Calculated properties

Within PBEsol, the Si supercell with 1 Sb inserted, 3 Si deleted and a net charge of +1 (structure no. 471916) is found to have an E − E_start of 0.12 eV.